Computed values

With HSE06, of the electrons alone, at long wavelengths, we obtain for LiCuGe2Te3 in Cm a birefringence magnitude of 0.734 and a n of 4.265.